{"formula": "h-boron nitride", "sg": "P63/mmc, #194", "case": "Si–O defect pair (Si_B–O_N), at the measured lattice, charge -1, spin 1/2, about C1 symmetry, nucleus: B with 3 N at 1.43 to 1.46 Å, 2.69 Å from the atom with the most spin", "xc": "PBEsol on HSE06 geometries", "remark": "this charge is never the stable one", "¹¹B Fermi contact term A_iso [MHz]": 11.7, "¹¹B anisotropic hyperfine constant b (A∥ = a + 2b) [MHz]": 0.92, "¹¹B quadrupolar coupling constant CQ [MHz]": 3.43, "local spin population from Voronoi analysis [electrons]": 0.008}
{"formula": "wurtzite AlN", "sg": "P63mc", "case": "B on Al's site next to Ca on Al's site, charge 0, spin 1/2, about Cs symmetry, nucleus: B with 3 N at 1.44 to 1.54 Å, part of the defect, 2.84 Å from the atom with the most spin", "xc": "PBEsol on HSE06 geometries", "¹¹B Fermi contact term A_iso [MHz]": 1.44, "¹¹B anisotropic hyperfine constant b (A∥ = a + 2b) [MHz]": 0.56, "¹¹B quadrupolar coupling constant CQ [MHz]": 3.14, "local spin population from Voronoi analysis [electrons]": 0.002}
{"formula": "3C-silicon carbide", "sg": "F-43m, #216", "case": "B–B defect pair (B_Si–B_C), 3C polytype, charge -1, spin 1/2, about C3v symmetry, nucleus: B with 3 Si at 1.93 Å and 1 B at 2.06 Å, part of the defect and with the most spin", "xc": "PBEsol on HSE06 geometries", "¹¹B Fermi contact term A_iso [MHz]": 44.6, "¹¹B anisotropic hyperfine constant b (A∥ = a + 2b) [MHz]": 21.3, "¹¹B quadrupolar coupling constant CQ [MHz]": 2.30, "local spin population from Voronoi analysis [electrons]": 0.322}
{"formula": "zincblende Si0.5Ge0.5", "case": "F–B defect pair (F_i–B_Si), an ordered alloy, charge -1, spin 1/2, about C3v symmetry, nucleus: B with 1 F at 1.43 Å and 3 Ge at 2.14 Å, part of the defect, 3.63 Å from the atom with the most spin", "xc": "PBEsol on HSE06 geometries", "remark": "this charge is never the stable one; probably depends on the cell's size", "¹¹B Fermi contact term A_iso [MHz]": 2.48, "¹¹B anisotropic hyperfine constant b (A∥ = a + 2b) [MHz]": 0.68, "¹¹B quadrupolar coupling constant CQ [MHz]": 0.94, "local spin population from Voronoi analysis [electrons]": 0.007}